{"formula": "wurtzite BeTe", "xc": "HSE06 hybrid DFT", "energy of formation [eV per atom]": -0.49}
{"formula": "Zr2Si", "sg": "I4/mcm", "xc": "r2SCAN meta-GGA", "shear modulus [GPa]": 96, "Young's modulus [GPa]": 232}